Computed values

- BeO in P63mc, I1 stacking fault on (0001), under 2% tensile biaxial strain in the plane: PBEsol on r2SCAN geometries −eΔφ across the fault, going toward the cation face (φ = electrostatic potential) -0.168 eV
- one arsenic atom replacing silicon 2.1 Å into CsCl-type RuSi from the (110) facet terminated by ruthenium and silicon: r2SCAN+rVV10 on rescaled rev-vdW-DF2 geometries (remark: the same calculation in rev-vdW-DF2 missed its lab check on pure metals) E$_{subst}$ for As replacing Si, with μ(As) = E(AsH$_3$, gas) − (3/2)E(H$_2$, gas) and μ(Si) = E(solid Si) per atom 1.06 eV, energy of segregation from the corresponding site 4.2 Å deep to this site (negative if favorable) 0.06 eV
- unimolecular decomposition Si(SiH$_3$)F$_3$⁻ → F⁻ + Si(SiH$_3$)F$_2$ in vacuum: ωB97M-V//ωB97X-D3(BJ) (remark: not checked against measurements; the ion is at best metastable) energy of dissociation at 0 K 3.47 eV
- rhenium atom replacing molybdenum in a free-standing 2H-MoTe$_2$ monolayer: HSE06 hybrid DFT q$_{max}$ (stable charge states) 1 e, most negative stable charge state -1 e
- dissociation of adsorbed OH into adsorbed H and O on Mo(111): r2SCAN+rVV10//rev-vdW-DF2 (remark: not checked against measurements) reaction energy E$_{rxn}$, non-interacting separate adsorbates -0.64 eV
- OH-terminated amorphous SiO$_2$ (4.1 OH nm⁻²), band of the Si-O stretch of OH bonded to Si (mixed with the motion of the slab's own bonds; 4 modes per cell) at the reacting site before the step O-H* + SiMe3(NMe2) → O-SiMe2(NMe2)* + CH4, 1.5 nm² per periodic cell: r2SCAN+rVV10 (remark: such values missed their lab check in r2SCAN+rVV10; one small patch, and a learned potential made the glass) ω$_{harm}$ (intensity-weighted mean) 964 cm-1, harmonic frequency with H replaced by D 918 cm-1
- bare AlN(10-10), reacted SiH2Cl2 (split into ClH2Si (on Al and N) and Cl (on Al)), coverage 1.08 per nm²: r2SCAN on r2SCAN+rVV10 geometries (remark: other products may be lower) ΔVL on adsorption with respect to the adsorbate-free substrate 0.21 eV
- IM2 (aqueous Ga–O cleavage by HF$_2$⁻, Ga(OH)$_2$(H$_2$O)-OGa(OH)$_2$(H$_2$O) cluster model of Ga$_2$O$_3$), 3 further explicit waters, etchant at 1 mol/L, a path on which the metal first binds the new group; at this point: with the bond whole and a new group other than water on the metal: ωB97M-V/SMD//B3LYP-D4 Wiberg index of the scissile Ga–O bond to the leaving group 0.48, intrinsic atomic orbital partial charge on the central gallium atom 1.39 e, leaving-oxygen IAO charge -0.83 e
- beta-trisilicon tetranitride, Sb atom occupying a N lattice site, N sublattice position coordinated by 3 Si atoms, mean separation 1.74 Å, total spin magnetization 1 μB (charge state -3), 0 μB (charge state -4): HSE06 + one-dimensional multiphonon theory (remark: it has rearranged away from the named sites; one charge is never the lowest (negative U); an unsure charge correction; the repulsion is overstated; such values missed their lab check badly, and real capture can be far faster) electron trapping cross-section at 300 K, direct multiphonon mechanism, trap charge -3 before capture 1.5e-21 cm², electron trapping cross-section at 150 K, direct multiphonon mechanism, trap charge -3 before capture 1.5e-23 cm², electron trapping cross-section at 450 K, direct multiphonon mechanism, trap charge -3 before capture 1.2e-20 cm², nonradiative electron capture coefficient at 300 K, direct multiphonon emission, for a center initially in charge state -3 2e-14 cm³/s, activation energy of the electron capture cross-section near 300 K, charge state -3 0.15 eV
- amorphous In-Ga oxide (In:Ga = 3:1), In atom (bonded to 4 O; 2.60 Å from the defect) at interstitial H (charge -1; as a hydroxyl; nearest metals In at 2.6 Å, In at 2.8 Å, In at 2.8 Å, In at 2.9 Å and Ga at 3.0 Å): r2SCAN meta-GGA (remark: such values missed their lab check, which had only other elements; a learned potential made the glass; the structure isn't a minimum in HSE06; it may ionize in a larger cell; metals trap two of the electrons, and in HSE06 such forms are almost never as stable as charge +1; includes a lasting rearrangement of the glass) quadrupole coupling constant C_Q of ¹¹⁵In -259 MHz, quadrupolar asymmetry 0.05
- amorphous oxide with a metal composition of In:Ga:Zn = 5:1:3, In atom (neighbours O at 2.11, 2.19, 2.21, 2.25, 2.34 and 2.42 Å; nearest metal Ga at 3.03 Å; 4.7 Å from the defect) at an O vacancy (charge +1; the missing O was bonded to 2 In, 1 Ga and 1 Zn; nearest metals Ga at 1.8 Å, Zn at 2.0 Å, In at 2.5 Å, In at 3.0 Å and Ga at 3.5 Å): LAK on r2SCAN geometries (remark: not checked against measurements; a learned potential made the glass; the isotropic part lacks core polarization; this form is never the stable one in HSE06) Fermi contact term for ¹¹⁵In 28.6 MHz, ¹¹⁵In A-tensor principal value (smallest by absolute value) 27.5 MHz, principal ¹¹⁵In hyperfine coupling constant of intermediate magnitude 28.4 MHz, ¹¹⁵In HFCC (largest-magnitude principal component) 29.8 MHz
- InGaZnO$_4$ in a low-density amorphous state at 5.53 g/cm³, Ga atom (bonded to 5 O at 1.84 to 2.26 Å), melt-quench model no. 8, without defects: HSE06 on r2SCAN geometries (remark: such values missed their lab check; a learned potential made the glass) ⁷¹Ga quadrupolar coupling constant C_Q -14.7 MHz
- an isolated pair of neutral Mg and W atoms, lowest electronic state found, positive if the W end is positive: scalar-relativistic r2SCAN dipole moment function μ(R) at R = 2 Å 0.33 D, dipole moment function μ(R) at R = 2.2 Å 0.29 D, dipole moment function μ(R) at R = 2.4 Å 0.17 D, dipole moment function μ(R) at R = 2.6 Å 0.02 D
- gaseous CF3O⁺, triplet, much stretched, cation of: trifluoromethoxy radical: ωB97X-D3(BJ) (remark: DFT may falsely share the charge between the ion's pieces) zero-point vibrational energy 0.414 eV, ω$_{min}$ (harmonic) 172 cm-1, highest harmonic vibrational frequency 1591 cm-1
- aqueous oxidation of the Si-C bond of Si(OH)3-CH2SiH3 (a cluster model of SiC or SiCO) by H2O2 with F⁻, 3 additional explicit water molecules, 1 M preassociated etchant, stepwise oxidation: LC-ωPBE-D3(BJ)/SMD//B3LYP-D4 (remark: this method missed its lab check; the change with temperature is unreliable) log10(k$_{Eyring}$/s⁻¹) per bond at 80 °C with 1 mol/L pre-associated etchant -15.7
- clean Si(001)-2×1, reaction NH3(g) → NH2* + H* (dissociative adsorption; NH2 goes to the Si atom and H to the Ge atom) at neighbouring atoms of two dimers in one row (bare Si and bare Ge), 2.36 nm² cell: r2SCAN+rVV10 (remark: not checked against measurements; a state with two lone dangling bonds may have a lower, spin-polarized form) reaction energy relative to the separated reactants -1.77 eV
- gas-phase dissociation Ru(PhEt)(cod) → Ru(PhEt) + cod, PhEt: ethylbenzene, cod: 1,5-cyclooctadiene: ωB97M-V//ωB97X-D3(BJ) (remark: not checked against measurements) bond dissociation energy at 0 K 3.59 eV
- amorphous oxide with a metal composition of In:Ga:Zn = 5:1:6, O atom (bonded to 2 In and 2 Zn; 3.06 Å from the defect) at an O vacancy holding one H (charge +1; as H on metal; the missing O was bonded to 2 In and 2 Zn; nearest metals Zn at 2.0 Å, In at 2.3 Å, Zn at 2.4 Å, In at 2.5 Å and Zn at 2.9 Å): LAK on r2SCAN geometries (remark: such values missed their lab check; a learned potential made the glass) C_Q(¹⁷O) -3.02 MHz
- dissociation of gaseous SO$_2$F$_2$⁺ into SOF$_2$ and O⁺: ωB97M-V//ωB97X-D3(BJ) (remark: not checked against measurements) energy of dissociation at 0 K 5.01 eV
- tetragonal niobium trialuminide in I4/mmm, no. 139, (101) surface plane, outer planes as cut: Al/Nb/Al/Al at depths of 0.0/0.9/1.8/2.6 Å, axes: 3.8 × 3.8 × 8.6 Å: optB88-vdW//rev-vdW-DF2 (remark: not checked against measurements) workfunction 4.53 eV
- gaseous AlCl(NEtMe), name: chloro(ethylmethylamido)aluminium: ωB97X-D3(BJ) d(Al–Cl) 2.123 angstrom, d(Al–N) 1.782 angstrom, Cl–Al–N valence angle 116 °
- cubic boron nitride in F-43m, no. 216, N monovacancy, charge 0, spin 1/2, about D2d symmetry, nucleus: N with 4 B at 1.56 Å, 2.9 Å from the atom with the most spin, mean of 2 alike: r2SCAN on HSE06 geometries (remark: in a test radical the isotropic part was over 25% off the all-electron value) isotropic hyperfine parameter A$_{iso}$ of ¹⁴N 0.13 MHz, dipolar hyperfine coupling T of ¹⁴N (A∥ = A$_{iso}$ + 2T) 0.15 MHz
- the gas-phase ion-pair formation e⁻ + LaCl2(SH) → LaCl(SH)⁺ + Cl⁻ + e⁻: r2SCAN-D4//ωB97X-D3(BJ) (remark: not checked against measurements) thermochemical onset at 0 K 7.47 eV
- OH/H-terminated Si(100)-(2×1) (one of each per dimer, all OH on the same side of the dimer row), N atom (in a molecule with no bond to the surface; bonded to 2 H and C; accepting an H bond from O, donating an H bond to O) of intact adsorbed aniline, surface coverage 0.85 nm⁻²: r2SCAN on r2SCAN+rVV10 geometries ground-state partial charge on N from Bader analysis -1.29 e, Bader charge of N with the core hole (hole charge included) -1.24 e, increase in the adsorbate's Bader electron population with the core hole (an overestimate of the charge transfer) 0.12